Calculated properties

tetragonal KBa2LaF8 (I-4m2) by HSE06 → calculated least direct gap 8.93 eV, calculated band gap with spin-orbit coupling 8.84 eV
tetragonal Sr8Sb5Br (I-4) by HSE06 → calculated least direct gap 1.57 eV, calculated band gap with spin-orbit coupling 1.40 eV, calculated least direct gap with spin-orbit coupling 1.40 eV
trigonal K3LiCr2O8 (P-3m1) by HSE06 → calculated least direct gap 4.42 eV, calculated band gap with spin-orbit coupling 4.39 eV
monoclinic Na2BeB2O5 (C2/c) by HSE06 → calculated least direct gap 6.81 eV, calculated band gap with spin-orbit coupling 6.76 eV